Formula; Space group; Theory; Formation energy [eV atom⁻¹]
BaPbV2O7; Cc, #9; r²SCAN+rVV10; -2.64